Calculated properties

## AgCa₂Sn₂ (C2/m)
DFT (r2SCAN) results
bulk modulus B0: 49 GPa

## Bi₄HfTi₄ (I4/m)
DFT (r2SCAN) results
bulk modulus B0: 54 GPa

## Rh5Al2As (Pbam)
DFT (r2SCAN) results
bulk modulus B0: 213 GPa

## As₂Cu₂O₇ (C2/m)
DFT (r2SCAN) results
bulk modulus B0: 85 GPa

## AuCd₂ (Fm3̄m)
DFT (r2SCAN) results
bulk modulus B0: 72 GPa

## Sc4Bi3Te (P63/mmc)
r2SCAN+rVV10 results
bulk modulus B0: 67 GPa

## O₅Sb₅Y₉ (P4/n)
r2SCAN+rVV10 results
bulk modulus B0: 88 GPa

## CdCuInSe₃ (I4̄2d)
r2SCAN+rVV10 results
bulk modulus B0: 61 GPa

## Al₇O₄₈Si₁₆Y (P1)
r2SCAN+rVV10 results
bulk modulus B0: 60 GPa

## CuO₂Tb (R3̄m)
DFT (r2SCAN) results
bulk modulus B0: 130 GPa

## Sr7Nb6O21 (R-3)
DFT (PBEsol) results
bulk modulus B0: 141 GPa

## AgCu₂SbSe₄ (I4̄2m)
r2SCAN+rVV10 results
bulk modulus B0: 61 GPa